intermetallic Zr2TiMo9 [Immm] was studied in r2SCAN+SOC, where its electronic DOS in a window of about ±0.4 eV centered on the Fermi energy equals 0.655 states/eV per atom.
intermetallic CoAg2Al2 [R3m] (AFM, alternating (11-20) planes) was studied in r2SCAN, where its electronic DOS in a window of about ±0.4 eV centered on the Fermi energy equals 0.428 states/eV per atom and its max. atomic spin moment ms equals 1.357 μB.
Within optB86b-vdW, intermetallic Ag2CuAu9 [C2/m] is found to have an electronic DOS in a window of about ±0.4 eV centered on the Fermi energy of 0.270 states/eV per atom.
intermetallic NbMoCo10 [R-3] was studied in r2SCAN-L, where its electronic DOS in a window of about ±0.4 eV centered on the Fermi energy equals 1.106 states/eV per atom, its spin polarization ratio near the Fermi energy equals -40.77 % and its max. atomic spin moment ms equals 1.298 μB.
Ag2Cu2O3 (silver copper oxide) [I41/amd] (under an applied pressure of 6 GPa) was studied in PBEsol (remark: doubtful), where its electronic DOS in a window of about ±0.4 eV centered on the Fermi energy equals 0.423 states/eV per atom and its max. atomic spin moment ms equals 0.124 μB.
intermetallic GdScCu4 [Pmma] was studied in PBEsol, where its electronic DOS in a window of about ±0.4 eV centered on the Fermi energy equals 0.724 states/eV per atom, its spin polarization ratio near the Fermi energy equals -6.49 %, its max. atomic spin moment ms equals 7.009 μB and its ΔE relative to the Pmna configuration equals -6.791 meV/atom.
Within PBEsol, Cu6SnO8 [Fm-3m] (at 6 GPa) is found to have an electronic DOS in a window of about ±0.4 eV centered on the Fermi energy of 0.424 states/eV per atom.
TiNbSi4 (titanium niobium silicide) [C2/m] (+3% (001) biaxial strain, out-of-plane dimension fixed) was studied in r2SCAN, where its electronic DOS in a window of about ±0.4 eV centered on the Fermi energy equals 0.419 states/eV per atom and its mean in-plane stress σ∥ (positive = tensile) equals 8.293 GPa.
Mo3VS8 [P-6m2] was studied in SOGGA11 (remark: doubtful: the run may have ended in a false, metastable or unconverged electronic or spin state), where its electronic DOS in a window of about ±0.4 eV centered on the Fermi energy equals 0.232 states/eV per atom and its max. atomic spin moment ms equals 0.000 μB.
Within PBEsol, Ru8GaGe2 (ruthenium gallium germanide) [Immm] is found to have an electronic DOS in a window of about ±0.4 eV centered on the Fermi energy of 0.990 states/eV per atom, a Voigt–Reuss–Hill shear modulus of 73.88 GPa, a Hill Young's modulus EH of 202.8 GPa, a Poisson's ratio νH in the Hill approximation of 0.372, a polycrystalline longitudinal sound velocity of 5.692 km s⁻¹ and a polycrystalline transverse sound velocity of 2.569 km s⁻¹.
Within PBEsol, BaSrAg2BiSb [Imm2] is found to have an electronic DOS in a window of about ±0.4 eV centered on the Fermi energy of 0.133 states/eV per atom.
Within MS-B86bl, Mg3CdGeO6 [R3m] is found to have an electronic DOS in a window of about ±0.4 eV centered on the Fermi energy of 0.273 states/eV per atom.
Within PBEsol, Ga2Al5As4Bi3 [R3m] (in the Ga2Al5P4Bi3 lattice) is found to have an electronic DOS in a window of about ±0.4 eV centered on the Fermi energy of 0.099 states/eV per atom, a Voigt–Reuss–Hill shear modulus of 27.64 GPa, a Hill Young's modulus EH of 73.56 GPa, a single-crystal elastic constant C11 of 114.0 GPa, a single-crystal elastic constant C12 of 54.40 GPa and a single-crystal elastic constant C13 of 45.64 GPa.
Within rVV10, NbW2MoTe8 (niobium tungsten molybdenum telluride) [P3m1] is found to have an electronic DOS in a window of about ±0.4 eV centered on the Fermi energy of 0.347 states/eV per atom, a Voigt–Reuss–Hill shear modulus of 24.97 GPa, a Hill Young's modulus EH of 61.85 GPa, a single-crystal elastic constant C11 of 107.2 GPa, a single-crystal elastic constant C12 of 30.84 GPa and a single-crystal elastic constant C13 of 15.39 GPa.
Within r2SCAN, Sn2GeO3 [C2/c] is found to have an electronic DOS in a window of about ±0.4 eV centered on the Fermi energy of 0.168 states/eV per atom.
Within r2SCAN, intermetallic Pd5Bi [Cmme] is found to have an electronic DOS in a window of about ±0.4 eV centered on the Fermi energy of 0.698 states/eV per atom.